Zr₄AuInN₂ (P-6m2) by DFT-PBEsol → bulk modulus 158 GPa
Na₂ScBO₄ (I-4) by SevenNet-0 (machine-learned potential) → bulk modulus 78 GPa
CaY₂InN (P4/mmm) by DFT-HSE06 → bulk modulus 80 GPa
Ba₃Mg₂Cu₂As₄ (P-3m1) by PET-OMat-S (machine-learned potential) → bulk modulus 49 GPa
CsNaCdO₂ (C2/m) by DFT-PBEsol → bulk modulus 41 GPa
TaMoRu₃Pt₃ (P-6m2) by DFT-PBEsol → bulk modulus 313 GPa
CaY2TiO6 (R3) by MACE-MPA-0 (machine-learned potential) → bulk modulus 123 GPa
MgHg₂S₃ (P3m1) by CAM-B3LYP → bulk modulus 61 GPa
FeCoNi₂ (P4/mmm) by MACE-MPA-0 (machine-learned potential) → bulk modulus 199 GPa
AgAl6 (C2/m) by DFT-PBEsol → bulk modulus 88 GPa
Ac₄Se₃SBr₄ (I-42m) by DFT-PBEsol → bulk modulus 47 GPa
RbPSSe2 (Immm) by PET-OMAD-S (machine-learned potential) → bulk modulus 10 GPa
ScInNb₂S₈ (P2) by MACE-MPA-0+D3(BJ) (machine-learned potential) → bulk modulus 72 GPa
Na₂CuSbS₄ (I-42m) by DFT-PBEsol → bulk modulus 40 GPa
Ti3Zn2Ge (P4/mmm) by DFT-PBEsol → bulk modulus 125 GPa
Lu₂Si₂O₇ (P2₁/c) by SevenNet-0 (machine-learned potential) → bulk modulus 140 GPa
TiMnCoSn (F-43m) by DFT-HSE06 → bulk modulus 201 GPa
Sc₂SrSnO₆ (R3) by SevenNet-0 (machine-learned potential) → bulk modulus 136 GPa
La2InGa (P4/mmm) by DFT-PBEsol → bulk modulus 56 GPa
ordered Mg₁.₅Zn₀.₅Ag (Cmmm) by DFT-PBEsol → bulk modulus 67 GPa
HfTiMoCu (F-43m) by DFT-PBEsol → bulk modulus 163 GPa
InGa2AlSb2As2 (Amm2) by PET-MAD-S 1.6 (machine-learned potential) → bulk modulus 54 GPa
Ta₂WN₃ (Cm) by DFT-PBEsol → bulk modulus 377 GPa
AgTlSiSe₄ (I-4) by PET-MAD-S 1.6 (machine-learned potential) → bulk modulus 32 GPa
Ti₄IrAg (P4/mmm) by PET-OMat-S (machine-learned potential) → bulk modulus 133 GPa
TaNb₅AsBi₅ (Imm2) by MACE-MPA-0 (machine-learned potential) → bulk modulus 122 GPa
Cd₃HgZn₃Se₇ (R3m) by Stillinger-Weber (force field) → bulk modulus 59 GPa
MgZnCdS₃ (P1) by DFT-PBEsol → bulk modulus 65 GPa
HgZn3SSe3 (Cm) by DFT-PBEsol → bulk modulus 64 GPa
Sr₂SiO₄ (I4/mmm) by SevenNet-l3i5 (machine-learned potential) → bulk modulus 130 GPa
TiZnGe (P-6m2) by DFT-PBEsol → bulk modulus 124 GPa
Ta₈ZrNb (P-1) by DFT-PBEsol → bulk modulus 186 GPa